r2SCAN on HSE06 geometries predicts that the (Ge_Si + O_i) complex in quartz (O2Si) (P3221, no. 154) (charge -1, spin 1/2, about C1 symmetry, nucleus: O with 2 Si at 1.60 to 1.61 Å, 2.76 Å from the atom with the most spin) has a nuclear quadrupole coupling constant of ¹⁷O of -5.43 MHz and a spin-up minus spin-down electron count in the atom's Voronoi cell of 0.010 electrons.

r2SCAN on HSE06 geometries predicts that Ru_i in monoclinic HfO2 (P21/c, no. 14) (charge +2, spin 1, about Ci symmetry, nucleus: O with 1 Ru at 2.00 Å and 3 Hf at 2.12 to 2.22 Å, 2.0 Å from the atom with the most spin, mean of 2 alike) (remark: the ground state is unsure) has a nuclear quadrupole coupling constant of ¹⁷O of -3.20 MHz and a spin-up minus spin-down electron count in the atom's Voronoi cell of 0.056 electrons.